Computed values

Crystal & System & Functional & Remark & Result \\
\hline
CH$_{3}$CHCH adsorbate on Al$_{3}$Ti(110), Al-terminated & - & rev-vdW-DF2 & - & net Bader charge of the adsorbate -1.37 e; ΔΦ (after minus before adsorption) at one adsorbate per 1.4 nm² -0.32 eV; ω$_{max}$ of the adsorbate (harmonic) 3012 cm^-1 \\
rhombohedral InGaZnO$_{4}$ (R3m) with Zr substituting for 11.1% of the Zn (1.4×10²¹ dopants per cm³) & gallium and zinc occupying different crystal layers, neutral dopant superlattice, r2SCAN cell parameters of the undoped host, SOC excluded & HSE06 on r2SCAN geometries & not checked against measurements & E$_{F}$ − E$_{C}$ (rigid-band approximation, undoped host at the same electron concentration) 1.896 eV; Fermi-level density of states N(E$_{F}$) for the same number of electrons in rigid host bands 3e+21 per eV per cm³ \\